Crystal	Case	Theory	Remark	Result
α-cristobalite SiO₂(101) surface with a single-silanol density of 4.9 nm⁻²	reaction O-Ni(acac)* + H2O + H2O → O-Ni(OH)* + Hacac + H2O (co-reactant's ligand exchange; following O-H* + Ni(acac)2 → O-Ni(acac)* + Hacac; the grafted Ni is bonded to one O and one OH of the surface), surface cell area 1.63 nm²	r2SCAN+rVV10	this method missed its lab check on barriers; no saddle was found	activation energy with respect to the adsorbed reactant 2.92 eV
2×2 adatom structure of clean Si(111)	reaction SiH2Br2(g) → SiH2Br* + Br* (dissociative adsorption; SiH2Br goes to the Si rest atom and Br to the Si adatom) at an adatom and the nearest rest atom (bare Si and bare Si), surface cell area 1.54 nm²	rev-vdW-DF2//r2SCAN+rVV10	r2SCAN+rVV10 missed its lab check on barriers; a lower path may exist	activation energy with respect to the adsorbed reactant 0.34 eV; relative energy of the transition state (zero = separated reactants) -0.15 eV; reverse activation barrier Ea(rev) 1.94 eV; max(Ej − Ei) over all states i and later states j of the reaction path 0.34 eV
β-Si₃N₄(0001) surface with 6.0 OH groups and 6.0 NH groups per nm²	etch step (*N)2(*NH)Si(OH) + H2O(g) + H2O(g) → (*N)2Si(OH)2···*NH2 + H2O(g) (H2O adding across the Si-N back bond (to *NH), with a second H2O as the proton's relay), 1.50 nm² supercell	rev-vdW-DF2//r2SCAN+rVV10	r2SCAN+rVV10 missed its lab check on barriers; a higher saddle may lie on the way; the surface is metastable, as it has a lower form	reaction barrier measured from the adsorbed initial state 2.80 eV; transition state energy ETS referenced to the free reactants 1.61 eV; ΔE‡_rev (adsorbed products → TS) 1.16 eV
OH-terminated amorphous Ta₂O₅ (4.7 OH/nm²)	reaction O-Ta(NMe2)4* + H2O → O-Ta(NMe2)3(OH)* + HNMe2 (co-reactant's ligand exchange; following O-H* + Ta(NMe2)5 → O-Ta(NMe2)4* + HNMe2; the grafted Ta is bonded to one O and one OH of the surface), surface cell area 1.27 nm²	r2SCAN+rVV10	this method missed its lab check on barriers; a barrierless path may exist; one patch of a glass that a learned potential made	activation energy with respect to the adsorbed reactant 0.02 eV; relative energy of the transition state (zero = separated reactants) -0.18 eV; ΔE‡_rev (adsorbed products) 0.72 eV
surface-fluorinated bixbyite In₂O₃(111) (F coverage: 3.4 atoms/nm²)	ligand transfer F* + GaCl3 → Cl* + GaFCl2, which hands Cl to a top In atom (originally bonded to 3 O and 3 F), surface unit cell of 1.78 nm²	r2SCAN+rVV10	this method missed its lab check on barriers; a higher saddle may lie on the way; the reagent may bind far more strongly at the surface's O	reaction barrier with respect to the adsorbed reactant 1.29 eV
otherwise clean GaAs(001)-β2(2×4) surface	reaction PH2* + H* → PH* + H2(g) (elimination from an adsorbed fragment; the group's H leaves with the other site's H) at a threefold atom at the trench's edge and the dimer atom that it bears (Ga-PH2 and As-H), surface cell area 2.55 nm²	r2SCAN+rVV10	not checked against measurements	activation energy Ea 2.17 eV
slab of Si₀.₅Ge₀.₅(100) with OH and H bonded to the Si and Ge atoms of each dimer, respectively, on alternating sides of the row	etch step (*GeH)(*Si)2Si(OH) + H2O(g) + H2O(g) → (*Si)2Si(OH)2 + *GeH2 + H2O(g) (H2O breaking the Si-Ge dimer bond, with a second H2O as the proton's relay), Si site with initial bond lengths Si–O 1.66 Å, Si–Si 2.35 and 2.36 Å, Si–Ge 2.47 Å, cleavage of the 2.47 Å bond, 1.22 nm² surface cell	rev-vdW-DF2//r2SCAN+rVV10	r2SCAN+rVV10 missed its lab check on barriers; one random arrangement of the alloy	reaction barrier measured from the adsorbed initial state 1.08 eV; transition state energy ETS referenced to the free reactants -0.20 eV; ΔE‡_rev (adsorbed products → TS) 1.05 eV
monoclinic HfO₂(1̄11) surface, hydroxylated to 2.3 terminal OH nm⁻² and 2.3 bridging OH nm⁻², with 2.3 H₂O nm⁻²	reaction O-H* + Ti(OiPr)4 → O-Ti(OiPr)3* + iPrOH (first ligand exchange), surface cell area 1.31 nm²	r2SCAN+rVV10	this method missed its lab check on barriers; a higher saddle may lie on the way	activation energy with respect to the adsorbed reactant 0.72 eV; relative energy of the transition state (zero = separated reactants) -1.65 eV; ΔE‡_rev (adsorbed products) 0.24 eV
LiF(100)	ligand transfer F* + ZrCl4 → Cl* + ZrFCl3, which hands Cl to a top Li atom (originally bonded to 5 F), surface unit cell of 1.18 nm²	HSE06-D3(BJ)//r2SCAN+rVV10	r2SCAN+rVV10 missed its lab check on barriers; no saddle was found	reaction barrier with respect to the adsorbed reactant 1.27 eV
dimerized Ge(100)-(2×1) with one terminal Ge-Br bond per dimer atom	etch step Br2(g) → Br (on a further Ge) + Br (on the site's neighbour Ge and the site's own Ge), with the surface's Ge-Ge (the named bond) parted (the first reaction of Br2 near the Ge-Ge back bond of (*Ge)2(*GeBr)GeBr), 1.28 nm² supercell	HSE06-D3(BJ)//r2SCAN+rVV10	r2SCAN+rVV10 missed its lab check on barriers; a higher saddle may lie on the way; another bond may react more easily	reaction barrier measured from the adsorbed initial state 1.22 eV; transition state energy ETS referenced to the free reactants 0.92 eV; backward barrier 1.25 eV; overall forward barrier (maximum energy rise between any two states in reaction order) 1.22 eV
fivefold site of ScF₃(100)	ligand transfer F* + Al(CH3)3 → CH3* + AlF(CH3)2, which hands CH3 to a top Sc atom (originally bonded to 5 F; already with 1 CH3 in place of as many F), surface unit cell of 1.62 nm²	ωB97M-V//r2SCAN+rVV10	r2SCAN+rVV10 missed its lab check on barriers; a higher saddle may lie on the way; a lower path may exist; the barrier may be largely the molecule's release from another site; the saddle may be that of another motion	reaction barrier with respect to the adsorbed reactant 1.45 eV; apparent activation barrier relative to the separated reactants -0.42 eV; barrier for the reverse step, starting from the adsorbed products 0.34 eV; maximum energy climb along the path through desorption, from any state to a later one 3.29 eV
AlN(101̄0) terminated by Al–NH₂ and N–H groups (one per surface Al and N, respectively)	reaction N-AlMeCl* + H → N-AlCl* + CH4 (ligand's removal by a hydrogen atom; following N-H* + AlMe2Cl → N-AlMeCl* + CH4; the grafted Al is bonded to one N and one NH2 of the surface), 0.93 nm² surface cell	HSE06-D3(BJ)//r2SCAN+rVV10	not checked against measurements	ΔE‡ relative to the adsorbed reactants 0.80 eV; transition state energy ETS referenced to the non-interacting reactants 0.79 eV; ΔE‡_rev (adsorbed products → TS) 2.15 eV; largest energy rise from any state to any later state along the reaction coordinate, including product desorption 0.80 eV
amorphous AlOF	ligand transfer F* + HBr → Br* + HF, which hands Br to a top Al atom (originally bonded to 4 F and 2 O), 1.39 nm² cell	HSE06-D3(BJ)//r2SCAN+rVV10	r2SCAN+rVV10 missed its lab check on barriers; a higher saddle may lie on the way; one site of one small amorphous model; the barrier may be largely the molecule's release from another site; the starting site has a lower form	reaction barrier with respect to the adsorbed reactant 0.79 eV; apparent activation barrier relative to the separated reactants 0.18 eV; barrier for the reverse step, starting from the adsorbed products 0.06 eV; maximum energy climb along the path through desorption, from any state to a later one 0.79 eV
H-precovered InN(0001), reaction site excepted	reaction H2(g) + Cl* → H* + HCl(g) (exchange with a surface group; the molecule's H atom bonds to the surface group's Cl atom, and the rest of the molecule stays on the surface) at a surface In atom, three out of four top-layer atoms carry H, as does an In next to the site, 1.30 nm² simulation cell	ωB97M-V//r2SCAN+rVV10	not checked against measurements; no saddle was found	activation energy with respect to the adsorbed reactant 1.56 eV
F-covered diamond(111) at 1 monolayer (F : top C = 1:1)	etch step (*C)3CF + HF(g) → (*C)2CF2 + *CH (HF breaking the C-C back bond), 0.88 nm² supercell	r2SCAN+rVV10	this method missed its lab check on barriers	reaction barrier measured from the adsorbed initial state 9.86 eV; transition state energy ETS referenced to the free reactants 9.74 eV; backward barrier 1.82 eV; overall forward barrier (maximum energy rise between any two states in reaction order) 9.86 eV
Ta(110) whose terrace holds 7.3 F atoms per nm²	etch step *TaOF2 + *F → TaOF3(g) (the Ta is an adatom, and takes F from the terrace), surface unit cell of 1.23 nm²	RPBE//r2SCAN+rVV10	not checked against measurements; the saddle may be that of another motion	energy barrier 0.48 eV; barrier for the reverse step, starting from the adsorbed products -0.04 eV; maximum energy climb along the path through desorption, from any state to a later one 1.55 eV
HfF4(100)	ligand transfer F* + AlH(CH3)2 → H* + AlF(CH3)2, which hands H to a top Hf atom (originally bonded to 6 F), 1.52 nm² cell	rev-vdW-DF2//r2SCAN+rVV10	r2SCAN+rVV10 missed its lab check on barriers; a higher saddle may lie on the way; a lower path may exist	reaction barrier with respect to the adsorbed reactant 0.54 eV; apparent activation barrier relative to the separated reactants -1.03 eV; barrier for the reverse step, starting from the adsorbed products 0.25 eV; maximum energy climb along the path through desorption, from any state to a later one 2.03 eV
amorphous phase of Ta₃N₅	reaction Ta-N + H2 → Ta-H + H-N of one molecule with one Ta-N bond, single representative site, r(Ta–N) = 2.15 Å, 6 N on the attacked Ta, 4 Ta on the leaving N, angles to the bond 77°/103°/163°	rev-vdW-DF2 on r2SCAN+rVV10 geometries	barely checked against measurements; a learned potential made the glass; other bonds change too; probably about 0.2 eV too low, to judge by coupled cluster on molecules; the search is unsure in glasses with a metal; the attacked bond doesn't fully break	activation energy Ea from the lowest-energy pre-reaction state at the bond 0.15 eV
hydroxylated α-Al₂O₃(0001), with 15.3 bridging OH per nm²	reaction O-H* + O-Al(iBu)2* → (O)2Al(iBu)* + isobutane (later ligand exchange; following O-H* + Al(iBu)3 → O-Al(iBu)2* + isobutane; the grafted Al is bonded to one O and one OH of the surface), 1.37 nm² surface cell	HSE06-D3(BJ)//r2SCAN+rVV10	r2SCAN+rVV10 missed its lab check on barriers	Ea 0.86 eV; ΔE‡_rev (adsorbed products → TS) 0.90 eV
clean InAs(001)-β2(2×4)	reaction Si2H6(g) → SiH3* + SiH3* (dissociative adsorption) at the two atoms of one dimer (bare As and bare As), the dimer is a top one, 2.96 nm² cell	RPBE//r2SCAN+rVV10	r2SCAN+rVV10 missed its lab check on barriers	activation energy with respect to the adsorbed reactant 1.53 eV; relative energy of the transition state (zero = separated reactants) 1.79 eV; reverse activation barrier Ea(rev) 0.93 eV; max(Ej − Ei) over all states i and later states j of the reaction path 1.79 eV
Ge(001)-(2×1):H surface, apart from the reacting sites	reaction SiH3Cl(g) → SiH2Cl* + H* (dissociative adsorption; SiH2Cl goes to the Ge atom and H to the Sn atom) at the two atoms of one dimer (bare Ge and bare Sn), surface cell area 2.56 nm²	RPBE//r2SCAN+rVV10	r2SCAN+rVV10 missed its lab check on barriers	activation energy with respect to the adsorbed reactant 0.76 eV; relative energy of the transition state (zero = separated reactants) 0.93 eV; reverse activation barrier Ea(rev) 1.50 eV; max(Ej − Ei) over all states i and later states j of the reaction path 0.93 eV
bare monoclinic WO3(001)	etch step CCl4(g) → CCl3 (near the surface, with no covalent bond to it) + Cl (on 1 W), where the CCl3 is held as a cation (CCl4 breaking its C-Cl bond), 1.08 nm² cell	HSE06-D3(BJ)//r2SCAN+rVV10	not checked against measurements; the saddle may be that of another motion	reaction barrier with respect to the adsorbed reactant 1.57 eV; apparent activation barrier relative to the separated reactants 0.97 eV; barrier height for the reverse reaction 0.33 eV; largest cumulative energy rise between any state and a later one on the reaction pathway 1.57 eV
pristine amorphous InGaZnO₄	reaction SiCl4 → SiCl3* + Cl* (dissociative adsorption), 1.16 nm² surface cell	rev-vdW-DF2//r2SCAN+rVV10	r2SCAN+rVV10 missed its lab check on barriers; one patch of a glass that a learned potential made	ΔE‡ relative to the adsorbed reactants 0.24 eV; transition state energy ETS referenced to the non-interacting reactants -0.64 eV; reverse activation barrier Ea,r 1.87 eV; overall barrier Eb (biggest climb from any state to a downstream state in the energy diagram) 0.24 eV